Calculated properties

Ag3 O13 Sb4 (R3m, no. 160) was studied in r²SCAN (remark: the magnetic order is undecided), where its max. atomic moment equals 1.12 μB, its saturation magnetisation μ_0M_s equals 0.00 T and its energy advantage of parallel spin alignment over the best alternative arrangement equals -1 meV per magnetic atom.
Within r²SCAN, Li2 Mn3 Na5 Se10 (C2/m, no. 12) is found to have a max. atomic moment of 3.39 μB, a saturation magnetisation μ_0M_s of 0.22 T, a Fermi-level spin polarization magnitude of 93 % and an energy advantage of parallel spin alignment over the best alternative arrangement of 8 meV per magnetic atom.